Computed values

DFT-LDA run on orthorhombic INbO2 (space group Pnma), two-dimensional structure, 2 layers finished: calculated smallest direct gap = 1.003 eV
HSE06 hybrid DFT run on TaGaOCl4 (space group C2) finished: calculated smallest direct gap = 3.154 eV, hole mass (harmonic mean over directions) = 0.775 m_e
r2SCAN meta-GGA run on monoclinic AcLaS4 (010) surface (space group Cm), 7.7 Å film finished: calculated smallest direct gap = 1.876 eV
HISS run on InAl4AsSb4 (space group R3m) finished: calculated smallest direct gap = 0.821 eV, hole mass (harmonic mean over directions) = 0.216 m_e